DFT results

formula, case, theory, remark, Fermi level above the amorphous InGaZn4O7 VBM at which charge states +1 and 0 have equal formation energy [eV]
V_O with 2 added H near the a-Al2O3/a-InGaZn4O7 interface, 0.2 Å into the a-InGaZn4O7 from interface 2, TASK, one site in one model; a metastable level in HSE06; includes a wider rearrangement of the stack; the same calculation in HSE06 missed its lab check, 1.47